Simulation summary

Crystal  Space group  Case  Method  Result
tetragonal CoKO$_{2}$  P4/nmm, No. 129  double counting: following, kelvin: 600  PBEsol+DMFT at 600 K  magnetic-ion contribution to the states at the poorer edge of the DMFT gap (0 if there is no gap or a wide band sets it) 81 %
Rb2PdI4  I4/mmm  -  r2SCAN  magnetic moment per atom 0.00 μ_B/atom